trigonal BiAuNiSn (space group P3m1); DFT-PBEsol; calculated energy band gap 0.00 eV
monoclinic Mg2CdZn3O6 (space group Cm), uniaxially strained by -2.25% along [001]; HSE06@PBE; calculated energy band gap 2.83 eV
Na2BaMgP2O8 (space group P-3); HSE06@PBE; calculated energy band gap 6.80 eV
monoclinic ScGaAlN3 (space group Cc); r²SCAN+rVV10; calculated energy band gap 3.59 eV
rhombohedral ordered AlAs0.5Sb0.5 (space group R3m), uniaxially strained by +3% along [11-20]; DFT-PBE; calculated energy band gap 0.17 eV
monoclinic Sn6PbSi3 (space group Cm), in the unit cell of Sn6GeSi3; DFT-PBEsol; calculated energy band gap 0.00 eV
orthorhombic Si2CGe (space group Pmn21), +1.5% equibiaxial strain in (001); DFT-PBE; calculated energy band gap 0.00 eV
Mo3S4Te2, sheet, uniaxial strain ε_xx = -0.8%, x ∥ shortest lattice vector; PBE0@PBE; calculated energy band gap 2.73 eV